DFT results

r2SCAN+D3(BJ)-ATM run on K2NiF4-type Ba2ZrO4(100) surface, d_slab = 8.3 Å finished: E_vac − E_VBM = 3.91 eV
r2SCAN run on V3Mo2Ru(110) surface (P4/mmm), d_slab = 4.3 Å (remark: doubtful) finished: D(E) averaged from about 0.2 eV below to about 0.2 eV above EF = 1.223 states/eV per atom
r2SCAN run on Pt2Fe3Si2 (C2/m) finished: mean nearest-neighbour (NN) distance of iron for a coordination number of 12 = 2.659 Å
PBEsol run on Pd2CuAl3 (P4/mmm) (remark: without LO-TO splitting) finished: highest-frequency Γ mode without LO–TO splitting = 325 cm-1
rev-vdW-DF2 run on Co4Ni (I4/m) finished: total magnetic moment per atom = 1.41 Bohr magnetons per atom
PBEsol run on W2B (I4/mcm), Bi(W), 1 in every 16 substituted finished: D(E) averaged from about 0.4 eV below to about 0.4 eV above EF = 0.511 states/eV per atom
HISS run on Ru5Rh3Pt2 (P3m1) finished: D(E) averaged from about 0.4 eV below to about 0.4 eV above EF = 0.793 states/eV per atom
PBEsol run on Pb8Sn2S8TeSe (Amm2) finished: theoretical bandgap energy = 0.00 eV
MACE-MPA-0 (machine-learned potential) run on Ti2V3Fe (R-3m) (remark: doubtful: it relaxed to a cell whose proportions differ from the given one's by over 8%) finished: formation energy = -0.11 eV/atom
r2SCAN+D3(BJ)-ATM run on KLiZnTe2(100) surface (I-4m2), d_slab = 4.3 Å finished: E_vac − E_VBM = 4.73 eV
r2SCAN+D3(BJ) run on ramsdellite TiO2, P(Ti), 1 in every 8 substituted finished: net spin magnetization integrated over the cell = 1 μB, maximum atom-resolved spin moment = 0.505 μB
PBEsol+D3 run on InSb3STe5 (Cm), sheet, 2 layers (remark: doubtful) finished: E_vac − E_VBM = 5.08 eV
HSE06 run on In5N2PAs2 (Cm), S(As), 1 in every 6 substituted finished: D(E) averaged from about 0.4 eV below to about 0.4 eV above EF = 0.089 states/eV per atom
r2SCAN+rVV10 run on Ga3Al3P5As (P2) finished: theoretical largest Eg near the Fermi energy = 1.742 eV, theoretical energy of the lowest unoccupied state relative to the highest occupied state = 1.742 eV
PBEsol run on Lu3Sc3Al2N (Fmm2) finished: formation energy = -0.66 eV/atom
r2SCAN run on Mg4Ag3Ga (P4/mmm), Sn(Mg) (8-fold site), 1 in every 16 substituted (remark: doubtful) finished: D(E) averaged from about 0.4 eV below to about 0.4 eV above EF = 0.308 states/eV per atom